DFT results

Crystal, Case, Theory, Remark, Harm. freq. [1/cm]
amorphous SiO2 surface with 4.1 OH groups per nm², "band of the symmetric N-C stretch of CH3 bonded to N (one mode per cell) at the reacting site before the step O-H* + O-SiMe2(NMe2)* → (O)2SiMe2* + HNMe2 (earlier: SiMe2(NMe2)2 binds at O-H and loses NMe2 as HNMe2), simulation cell of 1.5 nm²", rev-vdW-DF2, "such values missed their lab check in r2SCAN+rVV10; one small patch, and a learned potential made the glass", 936